DFT results

formula & space group & method & result \\
\hline
Ag2HfCl6 & R-3 & r2SCAN+D3(BJ) & calculated E$_{g}$^dir 3.582 eV \\
cubic Rb$_{2}$SiH$_{6}$ & #225 & PBEsol & calculated bandgap energy 1.93 eV \\